rev-vdW-DF2 gives rhombohedral Al4HfZrC5 (#160) a D(E) averaged from about 0.4 eV below to about 0.4 eV above EF of 0.153 states/eV per atom. GLLB-SC predicts that the rhombohedral zinc silicon nitride (11-20) surface (#160) (9.1 Å film) has a computed direct band gap of 2.744 eV. SevenNet-0 (machine-learned potential) predicts that the (010) surface of InPb (C2/m) (13.7 Å film) has a surface energy γ of 0.22 J m⁻². MACE-MPA-0 (machine-learned potential) predicts that the orthorhombic lithium cuprate (0 1 0) surface (#71) (7.4 Å film) has a surface energy γ of 0.67 J m⁻². PBE+U predicts that N_O (site 1 of 3) in hedenbergite (CaFeSi2O6) (8.33% N) has a M_tot per cell of 9 μB and a largest local spin magnetic moment μ_spin of 3.951 μB. DFT-PBE gives monoclinic Lu4Ag2LiCuS8 (#8) (remark: doubtful) an effective mass of electrons of 0.78 m_0. SevenNet-l3i5 (machine-learned potential) predicts that HgZnSeS (R3m) has a mean atomic volume of 25.2 A^3/atom. PW91 predicts that the delta-tungsten mononitride (11-20) surface (#187) (8.5 Å film) (remark: doubtful: it includes the strain energy of another functional's geometry) has a surface energy γ of 1.78 J m⁻². MACE-MPA-0 (machine-learned potential) gives the (100) surface of MnP-type VAs (Pnma) (11.7 Å film) a surface energy γ of 1.99 J m⁻². DFT-PBEsol gives monoclinic BaPCl (#9) a computed direct band gap of 0.711 eV. WC gives AlInGa6N8 (P1) (remark: doubtful: it includes the strain energy of another functional's geometry) an energy relative to the composition-weighted average of InGa3N4 and AlGa3N4 in their Cm forms of -0.232 meV/atom. SCAN gives rhombohedral AlBAs2 (#160) a computed width of the largest electronic gap close to EF of 0.646 eV and a computed energy of the lowest unoccupied state relative to the highest occupied state of 0.646 eV. PET-MAD-S 1.6 (machine-learned potential) gives neutral Va_Hf in trigonal HfTiVN3 (#156) (24-atom cell, from the pure elements) a ΔEf of 2.40 eV. rev-vdW-DF2 predicts that monoclinic SnPtSe4 (#13) has a cell length a of 5.782 angstrom, a lattice constant b of 7.641 angstrom, a unit-cell parameter c of 6.555 angstrom, a mass per unit volume of 7.257 g/cc, a mean nearest-neighbour distance of 2.570 angstrom and a conventional unit cell angle β of 95.70 °. DFT-PBEsol gives the (110) surface of B2 TiOs (Pm-3m) (13.0 Å film) an E_vac − EF of 4.75 eV. DFT-PBEsol gives the hexagonal CoNi3 (0001) surface (#194) (6.0 Å film) an E_vac − EF of 5.21 eV.